We ran r²SCAN+rVV10 on a neutral Ga atom on Al's site in H-covered AlN(0001)-2×2 with N adatoms (1.00 nm² surface cell) and found that its mean length of the Ga atom's bonds to the host (in the top atomic layer (a covered site)) is 1.93 Å, its mean length of the Ga atom's bonds to the host (in the top atomic layer (a site that bears an adatom)) is 2.00 Å, its mean length of the Ga atom's bonds to the host (in the third atomic layer) is 2.02 Å and its mean length of the Ga atom's bonds to the host (in the fifth atomic layer) is 1.94 Å.

When a neutral Ga atom on In's site in H-covered InP(001)-2×2 (one H on each dimer, 1.39 nm² cell) is calculated with r²SCAN+rVV10, the ⟨d(Ga–host)⟩ for Ga in atomic layer 2 is 2.42 Å, the mean length of the Ga atom's bonds to the host (in the fourth atomic layer) is 2.36 Å, the average bond length between a Ga atom in the sixth atomic layer and its host neighbors is 2.39 Å, the mean length of the Ga atom's bonds to the host (in the eighth atomic layer) is 2.38 Å and the mean length of the Ga atom's bonds to the host (in the tenth atomic layer) is 2.39 Å.

When a neutral Ga atom on Si's site in hydrogen-covered silicon (111) surface (surface cell area 1.15 nm²) is calculated with r²SCAN+rVV10, the mean bond distance from Ga in the top atomic layer to neighbouring host atoms is 2.41 Å, the ⟨d(Ga–host)⟩ for Ga in atomic layer 2 is 2.39 Å, the mean Ga–host bond distance with Ga in the 3rd atomic layer is 2.39 Å, the mean length of the Ga atom's bonds to the host (in the fourth atomic layer) is 2.38 Å, the mean length of the Ga atom's bonds to the host (in the eighth atomic layer) is 2.38 Å and the mean length of the Ga atom's bonds to the host (in the top atomic layer, without that site's H) is 2.34 Å.